First-principles data

## TlMgAuSe2 (P2/c)
r2SCAN + SOC results
energy separation of the spin-split valence bands: 0.00 meV
α (VB spin splitting): 0.00 eV Å
spin-orbit-induced spin splitting in the conduction band: 0.00 meV
linear spin-splitting coefficient of the conduction band: 0.00 eV Å

## Hf2Se3S3 (Pm)
r2SCAN + SOC results
energy separation of the spin-split valence bands: 0.00 meV
α (VB spin splitting): 0.05 eV Å
spin-orbit-induced spin splitting in the conduction band: 3 meV
linear spin-splitting coefficient of the conduction band: 0.10 eV Å

## CuInS4Sc2 (Cmcm)
r2SCAN + SOC results
energy separation of the spin-split valence bands: 0.00 meV
α (VB spin splitting): 0.00 eV Å
spin-orbit-induced spin splitting in the conduction band: 0.00 meV
linear spin-splitting coefficient of the conduction band: 0.00 eV Å

## BaSrBi2O6 (P21)
r2SCAN + SOC results
energy separation of the spin-split valence bands: 3 meV
spin-orbit-induced spin splitting in the conduction band: 76 meV
linear spin-splitting coefficient of the conduction band: 0.99 eV Å